First-principles data

crystal	case	functional	remark	result
non-crystalline InGaZnO4	O atom (bonded to 3 In; 3.59 Å from the defect) at an O vacancy (charge +2; the missing O was bonded to 2 In, 1 Ga and 1 Zn; nearest metals In at 2.3 Å, In at 2.3 Å, Zn at 2.5 Å, Ga at 2.9 Å and Ga at 3.2 Å)	r2SCAN meta-GGA	not checked against measurements; a learned potential made the glass; without the cell's charged background, about 0.2 eV higher per unit of positive charge; with the core hole its sign may differ	initial-state O 1s binding-energy shift (relative to its element's mean in the defect-free film) -0.09 eV; initial-state O 1s binding-energy shift (relative to the same atom without the defect) 0.29 eV
the gas-phase dissociation SiF4(thf)⁺ (in loosely held pieces) → SiF4 + THF⁺	thf: tetrahydrofuran	ωB97M-V//ωB97X-D3(BJ)	not checked against measurements	dissociation energy at 0 K 0.16 eV
the gas-phase dissociative ionization e⁻ + PCl2(NEt2) → PCl(NEt2) + Cl⁺ + 2 e⁻	-	r²SCAN-D4//ωB97X-D3(BJ)	not checked against measurements	thermochemical threshold energy at 0 K 16.47 eV
amorphous oxide with a metal composition of In:Ga:Zn = 10:1:1	In atom (bonded to 6 O; 3.63 Å from the defect) at an O vacancy (charge 0; the missing O was bonded to 3 In; nearest metals In at 1.8 Å, In at 1.8 Å, In at 3.0 Å, In at 3.2 Å and In at 3.5 Å)	r2SCAN meta-GGA	not checked against measurements; a learned potential made the glass; with the core hole its sign may differ	initial-state In 1s binding-energy shift (relative to its element's mean in the defect-free film) -0.06 eV; initial-state In 1s binding-energy shift (relative to the same atom without the defect) -0.02 eV